Computed values

r2SCAN+rVV10 predicts that hexagonal wurtzite Al₀.₇₅Sc₀.₂₅N with 8.33% anion-site P doping (stress-free, one quasi-random Al36Sc12P4N44 cell, uniform polarization reversal through the layered hexagonal structure) has a mean travel of the anions relative to the cations of 1.035 Å and an effective charge of an anion over its travel of -2.99 e. r2SCAN+rVV10 gives polar orthorhombic Hf₀.₅Zr₀.₅O₂ whose cation sites are 6.25% La and 3.12% Ti, with 1.56% of the O sites vacant to compensate (stress-free, one quasi-random Zr15Hf14La2TiO63 cell, uniform polarization reversal with the polar and spacer layers swapping roles) a mean travel of the anions relative to the cations of 0.531 Å and an effective charge of an anion over its travel of -1.96 e. r2SCAN+rVV10 gives Pca21-phase ZrO₂ with Si on 6.25% of cation sites, the Si dopants taking adjacent cation planes normal to the polar phase's c axis in succession (stress-free, Zr30Si2O64 cell, uniform polarization reversal with the polar and spacer layers swapping roles) a mean travel of the anions relative to the cations of 0.434 Å and an effective charge of an anion over its travel of -1.97 e. r2SCAN+rVV10 predicts that polar orthorhombic (Pca21) Hf0.5Zr0.5O2 with Fe on 12.5% of the cation sites and compensating vacancies on 3.12% of the O sites (stress-free, one quasi-random Hf14Zr14Fe4O62 cell, uniform polarization reversal with oxygen crossing the cation planes, through Pbcm) (remark: includes an atom's hop to another site; an electronic state is unsure) has a mean travel of the anions relative to the cations of 0.771 Å and an effective charge of an anion over its travel of -2.02 e. r2SCAN+rVV10 predicts that polar orthorhombic HfO₂ whose cation sites are 12.5% Al and 6.25% Ge, with 3.12% of the O sites vacant to compensate (stress-free, one quasi-random Hf26Al4Ge2O62 cell, uniform polarization reversal through the tetragonal structure) (remark: the polar phase is strongly distorted; the tetragonal structure is distorted) has a mean travel of the anions relative to the cations of 0.353 Å and an effective charge of an anion over its travel of -1.91 e. r2SCAN+rVV10 predicts that polar orthorhombic (Pca21) HfO₂ with La on 6.25% of the cation sites and W on 3.12% of the cation sites (stress-free, one quasi-random Hf29La2WO64 cell, uniform polarization reversal through the tetragonal structure) has a mean travel of the anions relative to the cations of 0.560 Å and an effective charge of an anion over its travel of -1.95 e. r2SCAN+rVV10 gives polar orthorhombic (Pca21) ZrO2 with Al on 3.12% of the cation sites, Y on 3.12% of the cation sites and compensating vacancies on 1.56% of the O sites (stress-free, one quasi-random Zr30AlYO63 cell, uniform polarization reversal with oxygen crossing the cation planes, through Pbcm) a mean travel of the anions relative to the cations of 0.755 Å and an effective charge of an anion over its travel of -2.01 e. r2SCAN+rVV10 gives the polar Pca2₁ phase of ZrO₂ with 12.5 cat.% Ce (stress-free, one quasi-random Zr28Ce4O64 cell, uniform polarization reversal with oxygen crossing the cation planes, through Pbcm) a mean travel of the anions relative to the cations of 0.757 Å and an effective charge of an anion over its travel of -2.03 e. r2SCAN+rVV10 predicts that polar orthorhombic (Pca21) Hf0.5Zr0.5O2 with La on 6.25% of the cation sites and compensating vacancies on 1.56% of the O sites ((001) film at -3% biaxial strain, one quasi-random Hf15Zr15La2O63 cell, uniform polarization reversal through the tetragonal structure) (remark: the tetragonal structure is distorted) has a mean travel of the anions relative to the cations of 0.548 Å and an effective charge of an anion over its travel of -2.07 e. r2SCAN+rVV10 predicts that polar o-HfO₂ with 3.12% of the cations replaced by Ba and 1.56% of the O sites left vacant as compensation ((001) film at +1% biaxial strain, one quasi-random Hf31BaO63 cell, uniform polarization reversal through the tetragonal structure) (remark: the tetragonal structure is no minimum here, so the path may pass by others) has a mean travel of the anions relative to the cations of 0.510 Å and an effective charge of an anion over its travel of -1.91 e. r2SCAN+rVV10 gives polar o-Hf₀.₅Zr₀.₅O₂ (Pca2_1) with a cation sublattice that is 12.5% Nb and 3.12% vacant, the vacancies compensating the Nb (stress-free, one quasi-random Zr14Hf13Nb4O64 cell, uniform polarization reversal through the tetragonal structure) (remark: the tetragonal structure is no minimum here, so the path may pass by others) a mean travel of the anions relative to the cations of 0.583 Å and an effective charge of an anion over its travel of -1.96 e. r2SCAN+rVV10 gives w-ZnO with 2.08% Ti and 2.08% compensating vacancies on the cation sublattice (stress-free, one quasi-random Zn46TiO48 cell, uniform polarization reversal through the layered hexagonal structure) a mean travel of the anions relative to the cations of 1.249 Å and an effective charge of an anion over its travel of -1.99 e.